Simulation summary

1. HgCrTeO6 (C2/c), double counting: following, kelvin: 600: r2SCAN+DMFT at 600 K relative DMFT spectral weight of the magnetic ions at the poorer gap edge (taken as 0 for no gap or a gap set by a wide band) 68 %
2. LaCo2As2 (I4/mmm), double counting: fixed, kelvin: 600: r2SCAN+DMFT at 600 K with a fixed double counting relative DMFT spectral weight of the magnetic ions at the poorer gap edge (taken as 0 for no gap or a gap set by a wide band) 0.00 %
3. tetragonal MnAl₃ (I4/mmm, no. 139), double counting: fixed, kelvin: 600: r2SCAN+DMFT at 600 K with a fixed double counting relative DMFT spectral weight of the magnetic ions at the poorer gap edge (taken as 0 for no gap or a gap set by a wide band) 0.00 %
4. orthorhombic Sc₃Mn₄Ge₄ (Immm, no. 71), double counting: fixed, kelvin: 600: r2SCAN+DMFT at 600 K with a fixed double counting relative DMFT spectral weight of the magnetic ions at the poorer gap edge (taken as 0 for no gap or a gap set by a wide band) 0.00 %
5. monoclinic MnCo₃B₄ (Pm, no. 6), double counting: fixed, kelvin: 600: r2SCAN+DMFT at 600 K with a fixed double counting relative DMFT spectral weight of the magnetic ions at the poorer gap edge (taken as 0 for no gap or a gap set by a wide band) 0.00 %
6. C14 TiMn₂, j: 1.0, double counting: fixed, kelvin: 600: r2SCAN+DMFT at 600 K with J = 1 eV and a fixed double counting relative DMFT spectral weight of the magnetic ions at the poorer gap edge (taken as 0 for no gap or a gap set by a wide band) 0.00 %
7. tetragonal MnNi₄ (I4/m, no. 87), double counting: fixed, kelvin: 600: r2SCAN+DMFT at 600 K with a fixed double counting relative DMFT spectral weight of the magnetic ions at the poorer gap edge (taken as 0 for no gap or a gap set by a wide band) 0.00 %
8. orthorhombic ScCoGe₂ (Pbam, no. 55), double counting: fixed, kelvin: 600: r2SCAN+DMFT at 600 K with a fixed double counting relative DMFT spectral weight of the magnetic ions at the poorer gap edge (taken as 0 for no gap or a gap set by a wide band) 0.00 %